Q: What does HSE06 hybrid DFT give for germanium on a lattice site paired with gold on a lattice site in diamond cubic silicon (Fd$\bar{3}$m, no. 227) (charge 0, spin 3/2, about C3v symmetry, nucleus: Si with 4 Si at 2.35 to 2.36 Å, 6.02 Å from the atom with the most spin, mean of 3 alike) (remark: the ground state is unsure; the isotropic part lacks core polarization)?
A: The ²⁹Si A-tensor principal component of least magnitude is -5.42 MHz, the intermediate-magnitude principal value of the ²⁹Si hyperfine tensor is -5.59 MHz and the ²⁹Si A-tensor eigenvalue of greatest magnitude is -9.92 MHz.

Task: estimate the r2SCAN meta-GGA result for the O atom (of those within 4 Å) whose 1s level changes most at an O vacancy holding one H (charge +1) in non-crystalline In-Ga oxide of metal composition In:Ga = 1:5 (remark: such values missed their lab check; a learned potential made the glass; some sites aren't minima in HSE06; some sites include a lasting rearrangement of the glass).
Answer: average absolute ¹⁷O quadrupole coupling constant C_Q for 24 sites 5.27 MHz, minimum magnitude of the ¹⁷O quadrupolar coupling constant C_Q over 24 sites 1.78 MHz, ¹⁷O C_Q magnitude (max of 24 sites) 6.83 MHz, site-to-site variation in the absolute ¹⁷O quadrupole coupling constant C_Q (1σ, 24 sites) 1.28 MHz, mean magnitude of the nuclear quadrupole coupling constant C_Q of ¹⁷O over the 11 sites bonded to 3 Ga 5.48 MHz and 10-site mean of the magnitude of C_Q = eQV_zz/h for O-17 bound to 1 In and 2 Ga 5.77 MHz

Q: What does rev-vdW-DF2 give for CHCC adsorbed on θ-CuAl$_{2}$(101) (Al/Cu-terminated) (remark: the surface itself rearranges)?
A: The net Bader charge of the adsorbate is -2.27 e, the ΔΦ upon adsorption (1 adsorbate per 1.41 nm²) is -0.20 eV and the upper end of the adsorbate's harmonic vibrational spectrum is 3096 cm⁻¹.

Task: estimate the r2SCAN meta-GGA result for Mg on B's site next to interstitial H in h-BN (P63/mmc) (at the measured lattice, charge 0) (remark: such values missed their lab check).
Answer: N 1s initial-state CLS (binding-energy scale, perfect-crystal reference) of one atom at a distance of 1.4 Å from the defect centre 0.34 eV, initial-state contribution to the N 1s XPS binding-energy shift from the pristine crystal, averaged over 2 atoms 1.7 Å from the defect centre -2.15 eV, N 1s initial-state CLS (binding-energy scale, perfect-crystal reference) of one atom at a distance of 3.2 Å from the defect centre 1.21 eV and N 1s initial-state CLS (binding-energy scale, perfect-crystal reference) of one atom at a distance of 3.5 Å from the defect centre 0.04 eV

Q: What does r²SCAN on r²SCAN+rVV10 geometries give for a surface Zn atom (bonded to 2 O and 2 F, and to F of the adsorbate; 2.7 Å below the adsorbate-free surface's top heavy atom) beside reacted ClF3 (split into ClF2 (on O and Zn) and F (on Zn)) on wurtzite ZnO(10$\bar{1}$0) fluorinated to 11.9 F/nm² (coverage = 0.75/nm2) (remark: the surface is metastable, as it has a lower form; other products may be lower)?
A: The ground-state partial charge on Zn from Bader analysis is 1.42 e and the atoms-in-molecules (AIM) charge on Zn with the core vacancy present and its charge counted is 2.02 e.

Q: What does optB88-vdW//rev-vdW-DF2 give for SiH$_{4}$* dissociation into SiH$_{3}$* and H* on Si-terminated TaSi$_{2}$(10$\bar{1}$2) with 6.5 preadsorbed I atoms per nm² (surface cell area 1.53 nm²) (remark: the same calculation in rev-vdW-DF2 missed its lab check on clean surfaces' barriers; the barrier may be far too high, as the path may not begin at the reactant's lowest pose; the surface itself rearranges; the layer rearranges into a higher form than its reference, and a lower one may exist; the search may have missed a lower arrangement of the layer; getting through the layer probably has a higher barrier; it binds differently on the clean surface)?
A: The E$_{TS}$(covered) − E$_{TS}$(clean), both relative to the gas phase is 1.62 eV.

Q: What does harmonic transition-state theory on rev-vdW-DF2 give for the reaction Rh(MeCp)(chd)* + H* → Rh(chd)* + MeCpH* on Rh(100) (MeCpH: 1-methylcyclopentadiene, chd: 1,3-cyclohexadiene) (remark: this method missed its lab check on barriers; an adsorbed state has a lower form, perhaps behind a barrier; the path may rise further; only an estimate, as no saddle converged)?
A: The log10 k$_{fwd}$ (s⁻¹ per site, unit coverages) at 200 °C is 10.7, the log10 k$_{fwd}$ (s⁻¹ per site, unit coverages) at 300 °C is 11.0 and the log10 k$_{fwd}$ (s⁻¹ per site, unit coverages) at 400 °C is 11.3.

Q: What does DFT (PBEsol) give for C diffusion along the coincidence interface of Mo(110) with N-terminated wurtzite AlN(000-1) (6:5 lattice match, 19.5° rotation, strains of 1.4% and -0.6% in AlN) (remark: the same calculation in r2SCAN missed its lab check; an idealized interface; some host atoms leave their sites in the lowest form)?
A: The energy penalty for interstitial occupancy by C relative to its most stable state there is 0.02 eV.

Task: estimate the r2SCAN meta-GGA result for the Ta-doped Σ17(530)[001] symmetric tilt grain boundary in bcc Mo (taking the place of molybdenum atoms, 3.46 solute atoms per square nanometre).
Answer: smallest distance between an tantalum atom and any molybdenum atom 2.73 Å, closest Ta-Ta approach 3.15 Å, Ta solute Bader net charge 0.66 e and Δδ$_{n}$ (normal expansion, relative to clean GB) 0.05 Å

Task: estimate the r2SCAN meta-GGA result for the recoil ejection of SiF(OH) from the surface of α-cristobalite SiO$_{2}$(101) pre-covered with 4.9 F/nm² and then loaded with 0.6 HF/nm² (1.63 nm² cell, 0 K, initial velocity along the outward normal given to the whole SiF(OH) unit, which is anchored by 2 Si-O bonds and whose Si sits 1.47 Å below the top atom) (remark: not checked against measurements).
Answer: unrelaxed binding energy of SiF(OH) (cost of removal as a neutral unit, all atoms fixed) 10.75 eV

Task: estimate the harmonic transition-state theory on rev-vdW-DF2 result for the reaction Ir(acac)(CO)2* → Ir(acac)(CO)* + CO* on Ir(111) precovered with 11.2 Al per nm² (1.61 nm² cell, acac: acetylacetonate) (remark: this method missed its lab check on clean surfaces' barriers; the surface itself rearranges; the search may have missed a lower arrangement of the layer; a lower path, on which other bonds change too, may exist; DFT didn't follow the whole path; may be too fast, as any rise to the separated fragments isn't counted).
Answer: log₁₀ of the surface reaction probability per collision from the gas phase at 300 °C 0.0

Q: What does harmonic transition-state theory on r²SCAN+rVV10//rev-vdW-DF2 give for the reaction CoCp(CO)2* → CoCp(CO)* + CO* on Co/Si-terminated CoSi(100) precovered with 2.6 N(CH3)2 per nm² (1.56 nm² cell) (remark: the same calculation in rev-vdW-DF2 missed its lab check on clean surfaces' barriers; the energy of spin polarization is rev-vdW-DF2's; an adsorbed state may be short-lived; no saddle, as the path falls straight to the products; the slab's lower magnetic state isn't used; may be too fast, as any rise to the separated fragments isn't counted)?
A: The log₁₀ of the forward rate constant k$_{f}$ (s⁻¹) at 200 °C is 9.8, the log₁₀ of the forward rate constant k$_{f}$ (s⁻¹) at 300 °C is 10.5 and the log₁₀ of the forward rate constant k$_{f}$ (s⁻¹) at 400 °C is 10.9.

Task: estimate the DFT (PBEsol) result for gallium antimonide (GaSb) (F$\bar{4}$3m, no. 216) (constant hydrostatic P = 4 GPa, tension ∥ [111], other σ$_{ij}$ relaxed, σ and ε referenced to the state under P alone) (remark: not checked against measurements).
Answer: ideal strength in tension (first peak of the true stress vs. strain curve) 13.6 GPa and engineering strain corresponding to the ideal tensile strength 20 %

Q: What does r²SCAN on r²SCAN+rVV10 geometries give for a surface Zr atom (bonded to 6 O, and to O of the adsorbate; 1.2 Å below the adsorbate-free surface's top heavy atom) beside reacted SiMe3(OH) (split into C3H9OSi (on Zr) and H (on O)) on bare monoclinic ZrO2(-111) (coverage 0.75 per nm²) (remark: other products may be lower)?
A: The ground-state partial charge on Zr from Bader analysis is 2.66 e and the atoms-in-molecules (AIM) charge on Zr with the core vacancy present and its charge counted is 2.71 e.

Task: estimate the PBEsol ΔSCF on r²SCAN+rVV10 geometries result for a C atom (bonded to 3 H and Si; one of 3 alike) of intact adsorbed SiMe3(OMe) on fluorinated monoclinic HfO2(-111), with 18.3 F per nm² (coverage 0.76 per nm²) (remark: not checked against measurements; the surface is metastable, as it has a lower form; a bond of the surface opens).
Answer: core-level C 1s binding-energy shift relative to C bonded to 3 H and Si in gaseous SiMe3(OMe) 0.96 eV

Task: estimate the HSE06 hybrid DFT result for nitrogen in an interstitial position in HZO (HfZrO$_{4}$) (Pc, no. 7) (total magnetic moment 1 μB for q = 0 and 0 μB for q = -1) (remark: such energies were too low in their lab check).
Answer: classical (Franck-Condon) emission energy for radiative electron capture at charge 0 1.28 eV and vertical photoionization energy for electron emission from charge state -1 4.70 eV

Task: estimate the r2SCAN meta-GGA result for oxygen in an interstitial position paired with oxygen in an interstitial position in zinc blende SiGe (an ordered alloy, charge 0, Cs symmetry, local vibrational mode: the 7th highest of 7, in a phonon gap) (remark: its lab check passed, but had no case like this).
Answer: ¹⁶O → ¹⁸O isotope shift of the harmonic frequency (both defect O atoms substituted) -5.2 cm⁻¹

Q: What does DD-RSH-CAM give for boron in an interstitial position in rock salt lead selenide (remark: a lower state may be missing; a further charge may be stable; this method missed its lab check)?
A: The upper limit of the stable charge-state range is 3 e and the q$_{min}$ (lowest stable charge state) is 0.00 e.

Q: What does HSE06//r²SCAN+rVV10 give for the reaction HCl(g) → HCl(surface, split or whole) on surface formed by adsorbing HCl on bare Cu$_{2}$O(111) at an areal density of 7.3 nm⁻² (1.24 nm² surface cell) (remark: not checked against measurements; a rebuilt layer, which a real surface needn't reach)?
A: The ΔE$_{r}$ averaged over coverage from 0 to this value is -1.44 eV and the average reaction energy from 4.8 per nm² to this coverage is -1.09 eV.

Q: What does r²SCAN+rVV10 give for tin disulfide (SnS$_{2}$) (P$\bar{3}$m1, no. 164) (1T, tensile strain along [10$\bar{1}$0] with all other stresses allowed to relax) (remark: on a k-mesh that may miss the band edges)?
A: The computed bandgap under a tensile strain of 0% is 1.73 eV, the computed bandgap under a tensile strain of 1% is 1.65 eV, the computed bandgap under a tensile strain of 2.5% is 1.52 eV, the computed bandgap under a tensile strain of 5% is 1.31 eV, the computed bandgap under a tensile strain of 7.5% is 1.13 eV and the computed bandgap under a tensile strain of 10% is 0.99 eV.

Q: What does r²SCAN+rVV10 give for hydroxylated α-Al$_{2}$O$_{3}$(0001) with 15.3 bridge-bonded OH per nm², in which 5.1 OH per nm² have been substituted by Br (1.37 nm² surface cell) (remark: a rebuilt layer, which a real surface needn't reach)?
A: The lowest empty level of the top half of the slab, measured from vacuum is -2.20 eV.

Task: estimate the DFT (PBEsol) result for the band of the antisymmetric deformation of CH3 bonded to C (2 modes per cell) at the reacting site before the step Et* + H* → C2H6 (earlier: C2H6 dissociates at a bond to H) on bare Ru(0001) (1.0 nm² cell) (remark: not checked against measurements).
Answer: IR band intensity per simulation cell (electric field along the surface normal) 2.2 km/mol

Task: estimate the rev-vdW-DF2 result for F adatom on a freestanding 2H-WTe$_{2}$ monolayer.
Answer: preferred charge state when the Fermi level lies at the middle of the band gap -1 e

Q: What does r²SCAN+rVV10 give for aluminum in an interstitial position in Mg$_{3}$CdTe$_{4}$ (P$\bar{4}$3m, no. 215) (ordered phase of the alloy) (remark: the spin is unsure; a lower state may be missing)?
A: The number of unpaired electrons (q = +3) is 0.0, the number of unpaired electrons (q = +1) is 0.0, the number of unpaired electrons (q = 0) is 1, the number of unpaired electrons (q = -1) is 0.0 and the on-site magnetic moment of Al in the 0 charge state, integrated over the PAW sphere is 0.05 μ_B.